At the PBE0-D3(BJ)//ωB97X-D3(BJ) level, the gas-phase ion-pair dissociation e⁻ + CF3CF2CH3 → CH3CFCF3⁺ + F⁻ + e⁻ (parent molecule: 1,1,1,2,2-pentafluoropropane) (remark: not checked against measurements) shows a thermochemical threshold energy at 0 K of 10.23 eV.
According to B2GP-PLYP-D3(BJ)//ωB97X-D3(BJ), the gas-phase ion-pair formation e⁻ + Ru(acac)(CO) → Ru(acac)⁻ + CO⁺ + e⁻ (acac: acetylacetonato) (remark: not checked against measurements) has a thermochemical threshold energy at 0 K of 16.02 eV.
At the r²SCAN-D4//ωB97X-D3(BJ) level, the gas-phase dissociative ionization e⁻ + SiEtF2 → SiEtF⁺ + F + 2 e⁻ (remark: not checked against measurements) shows a thermochemical threshold energy at 0 K of 13.73 eV.
According to B2GP-PLYP-D3(BJ)//ωB97X-D3(BJ), electron-impact cracking of CoOBr gas to CoBr⁺ + O + 2e⁻ (remark: not checked against measurements) has a thermochemical threshold energy at 0 K of 12.93 eV.
At the ωB97M-V//ωB97X-D3(BJ) level, the gas-phase dissociative electron attachment e⁻ + MgCl(OMe) → Mg(OMe)⁻ + Cl (remark: not checked against measurements) shows a thermochemical threshold energy at 0 K of 3.62 eV.
According to PBE0-D3(BJ)//ωB97X-D3(BJ), the gas-phase ion-pair formation e⁻ + AlH(OiPr) → Al(OiPr)⁺ + H⁻ + e⁻ (remark: not checked against measurements) has a thermochemical threshold energy at 0 K of 9.37 eV.
At the PBE0-D3(BJ)//ωB97X-D3(BJ) level, the gas-phase dissociative electron attachment e⁻ + MoO2Cl2(OH2) → MoO2Cl(OH2) + Cl⁻ (remark: not checked against measurements) shows a thermochemical threshold energy at 0 K of 0.01 eV.
According to r²SCAN-D4//ωB97X-D3(BJ), the gas-phase dissociative electron attachment e⁻ + pyrrolidine → NC4H8 + H⁻ (remark: not checked against measurements) has a thermochemical threshold energy at 0 K of 2.90 eV.